First-principles data

formula  system  theory  remark  result
substitutional Na on the Ta site in amorphous Cu50Ta50  mean over sites  PBEsol on r2SCAN geometries  not checked against measurements; a learned potential made the glass; some hops differ from the host atom's; only 1 site gave a value; sites were chosen for an easy hop of the host's atom  impurity–vacancy binding energy with a neighboring V_Ta (positive values mean attraction) 1.28 eV
Sn on Ta's site in amorphous Ta2N  mean over sites  RPBE on r2SCAN geometries  not checked against measurements; a learned potential made the glass; only 1 site gave a value; sites were chosen for an easy hop of the host's atom  impurity–vacancy binding energy with a neighboring V_Ta (positive values mean attraction) 0.96 eV; migration barrier into a neighboring Ta vacancy 0.30 eV; relative activation energy for vacancy hopping vs Ta (barrier difference less binding) -1.38 eV
Ag on Ta's site in amorphous Ta50Si20N30  mean over sites  RPBE on r2SCAN geometries  not checked against measurements; a learned potential made the glass; some hops differ from the host atom's; sites were chosen for an easy hop of the host's atom  impurity–vacancy binding energy with a neighboring V_Ta (positive values mean attraction) 0.56 eV
substitutional Ti on the Ta site in amorphous Ta4N5  mean over sites  PBEsol on r2SCAN geometries  not checked against measurements; a learned potential made the glass; some hops don't start from their lowest state; sites were chosen for an easy hop of the host's atom  impurity–vacancy binding energy with a neighboring V_Ta (positive values mean attraction) -0.16 eV; migration barrier into a neighboring Ta vacancy 0.81 eV; relative activation energy for vacancy hopping vs Ta (barrier difference less binding) -0.22 eV
substitutional Cu on the Ta site in amorphous TaC  mean over sites  r²SCAN  not checked against measurements; a learned potential made the glass; some hops differ from the host atom's; only 1 site gave a value; sites were chosen for an easy hop of the host's atom  impurity–vacancy binding energy with a neighboring V_Ta (positive values mean attraction) 0.11 eV
substitutional W on the Ta site in amorphous TaC  mean over sites  PBEsol on r2SCAN geometries  not checked against measurements; a learned potential made the glass; sites were chosen for an easy hop of the host's atom  impurity–vacancy binding energy with a neighboring V_Ta (positive values mean attraction) -0.10 eV; migration barrier into a neighboring Ta vacancy 1.66 eV; relative activation energy for vacancy hopping vs Ta (barrier difference less binding) 0.28 eV
substitutional Cu on the Ta site in amorphous Ni50Ta50  mean over sites  r²SCAN  not checked against measurements; a learned potential made the glass; only 2 sites gave a value; sites were chosen for an easy hop of the host's atom  impurity–vacancy binding energy with a neighboring V_Ta (positive values mean attraction) -0.35 eV; migration barrier into a neighboring Ta vacancy 0.37 eV
Pd on Ta's site in amorphous Ta50Si20N30  mean over sites  RPBE on r2SCAN geometries  not checked against measurements; a learned potential made the glass; sites were chosen for an easy hop of the host's atom  impurity–vacancy binding energy with a neighboring V_Ta (positive values mean attraction) 0.16 eV; migration barrier into a neighboring Ta vacancy 0.50 eV; relative activation energy for vacancy hopping vs Ta (barrier difference less binding) -1.27 eV
substitutional Al on the Ta site in amorphous Ta50Si20N30  mean over sites  RPBE on r2SCAN geometries  not checked against measurements; a learned potential made the glass; sites were chosen for an easy hop of the host's atom  impurity–vacancy binding energy with a neighboring V_Ta (positive values mean attraction) 0.10 eV
substitutional Sn on the Ta site in amorphous Ta75Si25  mean over sites  r²SCAN  not checked against measurements; a learned potential made the glass; only 2 sites gave a value; sites were chosen for an easy hop of the host's atom  impurity–vacancy binding energy with a neighboring V_Ta (positive values mean attraction) 0.28 eV
substitutional Au on the Ta site in amorphous Ta75Si25  mean over sites  RPBE on r2SCAN geometries  not checked against measurements; a learned potential made the glass; sites were chosen for an easy hop of the host's atom  impurity–vacancy binding energy with a neighboring V_Ta (positive values mean attraction) 0.36 eV; migration barrier into a neighboring Ta vacancy 0.47 eV; relative activation energy for vacancy hopping vs Ta (barrier difference less binding) -0.35 eV
substitutional Mo on the Ta site in amorphous Cu50Ta50  mean over sites  RPBE on r2SCAN geometries  not checked against measurements; a learned potential made the glass; some hops don't start from their lowest state; only 2 sites gave a value; sites were chosen for an easy hop of the host's atom  impurity–vacancy binding energy with a neighboring V_Ta (positive values mean attraction) -0.34 eV; migration barrier into a neighboring Ta vacancy 0.60 eV